Task: estimate the HSE06+rVV10 on r2SCAN+rVV10 geometries result for Rh/GaS monolayer with one upper-face S monovacancy (one Rh atom, no substrate) (remark: not checked against measurements; a trap on the path costs more to leave; from below, a trap on the path costs more to leave; leaving the opening costs more).
Answer: permeation barrier through the sheet from the upper side, relative to the adsorption site where the atom lands 2.31 eV and energy barrier for penetration through the sheet from below, measured from the landing site 0.28 eV

Q: What does RPBE-D3//r2SCAN+rVV10 give for CF4 adsorbed on freestanding monolayer h-BN (coverage 0.74 per nm², intact) (remark: not checked against measurements)?
A: The adsorption energy, negative when adsorption is favourable is -0.11 eV.

Q: What does r2SCAN-D4//PBE0-D3(BJ) give for the gas-phase reaction Ti(NHtBu)4 → Ti(NHtBu)3 + NHtBu (remark: not checked against measurements)?
A: The BDE at 298 K is 331.4 kJ mol⁻¹.

Task: estimate the rev-vdW-DF2//r2SCAN+rVV10 result for the etch reaction HfF4(s) + 2 CH3OH(g) → HfF2(OCH3)2(g) + 2 HF(g) of HfF4 bulk phase in C2/c (remark: only r2SCAN+rVV10 has a lab check's verdict).
Answer: ΔE_rxn per atom removed (overall reaction) 2.73 eV